Simulation summary

Meep, on r2SCAN with the gap of G0W0 from r2SCAN predicts that CaHgO6Ti2 in P42/nmc (gap: G0W0, wavelength: 633, pitch: 285, height: 316) has a zone efficiency of a planar lens at 633 nm of 56 %.
Meep, on r2SCAN with the gap of HSE06 gives GaLiMo2O8W in Cmc21 a zone efficiency of a planar lens at 633 nm of 70 %.
Meep, on r2SCAN with the gap of HSE06 gives Zn2BeTe3 in Cmc21 a zone efficiency of a planar lens at 633 nm of 79 %.
Meep, on r2SCAN with the gap of HSE06 predicts that antiperovskite Mg3NP has a zone efficiency of a planar lens at 633 nm of 80 %.
Meep, on r2SCAN with the gap of HSE06 predicts that Mo2O8TiW in Cmc21 has a zone efficiency of a planar lens at 633 nm of 84 %.
Meep, on r2SCAN with the gap of HSE06 predicts that AgCdInP2S2Si in P-421m has a zone efficiency of a planar lens at 633 nm of 80 %.
Meep, on r2SCAN with the gap of HSE06 predicts that Zn2WMo2O8 in Cmc21 has a zone efficiency of a planar lens at 633 nm of 67 %.